{"compound": "tetragonal bismuth oxytelluride (Bi2O2Te)", "space_group": "I4/mmm", "method": "r²SCAN + SOC", "remark": "The undoped crystal's own electrons and holes change the coefficient by 10 μV/K or more up to 10²⁰ per cm³ at 300 K, up to 10²⁰ at 600 K and up to 10²⁰ at 900 K, and the second set's often at heavier doping and lower temperature too. Those values, of which some even have their sign reversed, hang on the overlap, and on giving electrons and holes the same relaxation time. r2SCAN can close a real gap. HSE06 gives these bands a gap of 0.05 eV", "undoped Seebeck coefficient at 300 K in the density-of-states scattering model [μV K⁻¹]": -71, "undoped Seebeck coefficient at 600 K in the density-of-states scattering model [μV K⁻¹]": -59, "undoped Seebeck coefficient at 900 K in the density-of-states scattering model [μV K⁻¹]": -54}
{"compound": "chalcopyrite ZnSiAs2", "space_group": "I-42d", "method": "HSE06 + SOC", "undoped Seebeck coefficient at 900 K in the density-of-states scattering model [μV K⁻¹]": 114}
{"compound": "BiCuW2O8", "space_group": "P-1", "method": "HSE06 + SOC", "undoped Seebeck coefficient at 900 K in the density-of-states scattering model [μV K⁻¹]": -923}
{"compound": "orthorhombic K2NaInP2", "space_group": "Ibam", "method": "r²SCAN + SOC", "undoped Seebeck coefficient at 900 K in the density-of-states scattering model [μV K⁻¹]": -886}
{"compound": "cubic HfRuIrAl", "space_group": "F-43m", "method": "HSE06 + SOC", "undoped Seebeck coefficient at 300 K in the density-of-states scattering model [μV K⁻¹]": 784, "undoped Seebeck coefficient at 600 K in the density-of-states scattering model [μV K⁻¹]": 391, "undoped Seebeck coefficient at 900 K in the density-of-states scattering model [μV K⁻¹]": 264}
{"compound": "half-Heusler TiCoSb", "space_group": "F-43m", "method": "HSE06 + SOC", "undoped Seebeck coefficient at 900 K in the density-of-states scattering model [μV K⁻¹]": -20}
{"compound": "beta-vanadium(V) oxide", "method": "r²SCAN + SOC", "undoped Seebeck coefficient at 900 K in the density-of-states scattering model [μV K⁻¹]": -972}
{"compound": "orthorhombic Ag2SnTeSe2", "space_group": "Cmc2_1", "method": "r²SCAN + SOC", "remark": "The undoped crystal's own electrons and holes change the coefficient by 10 μV/K or more up to 10¹⁸ per cm³ at 300 K, up to 10¹⁹ at 600 K and up to 10²⁰ at 900 K, and the second set's often at heavier doping and lower temperature too. Those values, of which some even have their sign reversed, hang on the gap, and on giving electrons and holes the same relaxation time. r2SCAN usually makes a gap too narrow. HSE06 gives these bands a gap of 0.63 eV", "undoped Seebeck coefficient at 300 K in the density-of-states scattering model [μV K⁻¹]": -268, "undoped Seebeck coefficient at 600 K in the density-of-states scattering model [μV K⁻¹]": -129, "undoped Seebeck coefficient at 900 K in the density-of-states scattering model [μV K⁻¹]": -88}
{"compound": "trigonal BaAg2Se2", "space_group": "P-3m1", "method": "r²SCAN + SOC", "remark": "The undoped crystal's own electrons and holes change the coefficient by 10 μV/K or more up to 10¹⁸ per cm³ at 900 K, and the second set's often at heavier doping and lower temperature too. Those values hang on the gap, and on giving electrons and holes the same relaxation time. r2SCAN usually makes a gap too narrow. HSE06 gives these bands a gap of 1.50 eV", "undoped Seebeck coefficient at 600 K in the density-of-states scattering model [μV K⁻¹]": -880, "undoped Seebeck coefficient at 900 K in the density-of-states scattering model [μV K⁻¹]": -594}
{"compound": "monoclinic Sr2Cu2S3", "space_group": "C2/m", "method": "r²SCAN + SOC", "remark": "The undoped crystal's own electrons and holes change the coefficient by 10 μV/K or more up to 10¹⁸ per cm³ at 900 K, and the second set's often at heavier doping and lower temperature too. Those values hang on the gap, and on giving electrons and holes the same relaxation time. r2SCAN usually makes a gap too narrow. HSE06 gives these bands a gap of 1.84 eV", "undoped Seebeck coefficient at 600 K in the density-of-states scattering model [μV K⁻¹]": -814, "undoped Seebeck coefficient at 900 K in the density-of-states scattering model [μV K⁻¹]": -576}
{"compound": "Ba2SiTe4", "space_group": "P21/m", "method": "r²SCAN + SOC", "undoped Seebeck coefficient at 600 K in the density-of-states scattering model [μV K⁻¹]": 586, "undoped Seebeck coefficient at 900 K in the density-of-states scattering model [μV K⁻¹]": 329}
{"compound": "trigonal AgVTeO6", "space_group": "P-31c", "method": "HSE06 + SOC", "undoped Seebeck coefficient at 600 K in the density-of-states scattering model [μV K⁻¹]": -711, "undoped Seebeck coefficient at 900 K in the density-of-states scattering model [μV K⁻¹]": -516}
{"compound": "monoclinic Ge2TeS2", "space_group": "Cc", "method": "HSE06 + SOC", "undoped Seebeck coefficient at 900 K in the density-of-states scattering model [μV K⁻¹]": 229}
{"compound": "WTe2", "space_group": "P-6m2", "method": "HSE06 + SOC", "undoped Seebeck coefficient at 600 K in the density-of-states scattering model [μV K⁻¹]": 416, "undoped Seebeck coefficient at 900 K in the density-of-states scattering model [μV K⁻¹]": 304}
{"compound": "rhombohedral AlSiTe", "space_group": "R-3m", "method": "HSE06 + SOC", "undoped Seebeck coefficient at 900 K in the density-of-states scattering model [μV K⁻¹]": 706}
{"compound": "Ag2ZnSnTe3S", "space_group": "Cm", "method": "r²SCAN + SOC", "remark": "The undoped crystal's own electrons and holes change the coefficient by 10 μV/K or more up to 10¹⁹ per cm³ at 300 K, up to 10²⁰ at 600 K and up to 10²⁰ at 900 K, and the second set's often at heavier doping and lower temperature too. Those values, of which some even have their sign reversed, hang on the gap, and on giving electrons and holes the same relaxation time. r2SCAN usually makes a gap too narrow. HSE06 gives these bands a gap of 0.39 eV", "undoped Seebeck coefficient at 300 K in the density-of-states scattering model [μV K⁻¹]": -77, "undoped Seebeck coefficient at 600 K in the density-of-states scattering model [μV K⁻¹]": -47, "undoped Seebeck coefficient at 900 K in the density-of-states scattering model [μV K⁻¹]": -43}